compound; symmetry; case; theory; remark; result
MnWCo₃; Cc; in the unit cell of TaWCo₃; HISS; -; "DOS within ~0.2 eV of EF 0.349 states/eV per atom; near-EF spin polarization 14.36 %; highest spin magnetic moment among all atomic sites 4.127 μB"
HfZr2S3Se3; R3; -; PET-MAD-S 1.6+D3(BJ) (machine-learned potential); -; atomic volume 23.9 Å^3/atom
Ta₃CrAl₂C₂; P3m1; -; vdW-DF2; doubtful: it includes the strain energy of another functional's geometry; E_form -0.34 eV atom⁻¹
Sr2WTiO6; C2/m; -; PBEsol; -; "minimum first-shell distance around O 1.959 Å; longest O–X distance (X = first-shell neighbor) 1.971 Å"
cesium dichlorobromide; P6₃/mmc; +3% (0001) biaxial strain; PBE0; -; calculated energy band gap 4.74 eV
SrCaIrRh₃; R3m; -; vdW-DF; doubtful: it includes the strain energy of another functional's geometry; E_form -0.46 eV atom⁻¹
In₃TiCu₂O₆; C2/m; -; r2SCAN; doubtful: the result may have an error that comes from the set-up or the analysis; highest spin magnetic moment among all atomic sites 0.534 μB
Sr2BiI; P4/mmm; P2/m order with 67% unlike pairs; PBEsol; -; atomic volume 37.9 Å^3/atom
Hg₂Sn₂AsSb₃; Fmm2; -; PBEsol; -; "ρ 6.834 g cm⁻³; mean NN distance 2.695 Å"
FeCo₈; I4/mmm; +1% uniaxial strain parallel to [110]; SevenNet-l3i5 (machine-learned potential); -; "E(ε) − E(0) 0.356 meV per atom; uniaxial stress (tension positive) 1.062 GPa"
LiLuO₂; I4₁/amd; +1.5% biaxial strain in (110), no Poisson relaxation; HSE06; -; calculated energy band gap 5.58 eV
Ru₃Co₂; I4/mmm; -2.4% uniaxial strain parallel to [001]; PET-OMat-S (machine-learned potential); -; "E(ε) − E(0) 5.579 meV per atom; uniaxial stress (tension positive) -5.509 GPa"
RhAgCuAl₅; P3m1; -; SCAN; doubtful: it includes the strain energy of another functional's geometry; E_form -0.43 eV atom⁻¹
Mn₂SnGe; I4mm; +3% (001) biaxial strain; r2SCAN; -; strain perpendicular to the (001) plane -2.134 %
NaMgBiI6; P312; -; PBEsol; doubtful; hole effective mass (harmonic mean over directions) 1.179 m_0
YPd₂Zn; Pmma; -; LDA; doubtful: it includes the strain energy of another functional's geometry; E_form -0.65 eV atom⁻¹